Simulation summary

According to r2SCAN+rVV10, HF on hydroxyl-covered α-Al2O3 (0001) with μ1-OH and bridging OH densities of 5.1 and 5.1 nm⁻², respectively (coverage 0.73 per nm², reacted: split into F (on Al) and OH2 (with OH from the surface, unbound), 1 F-H bond opened) (remark: not checked against measurements; other products may be lower) has a reactive adsorption energy from the gas (negative if exothermic) of -1.48 eV.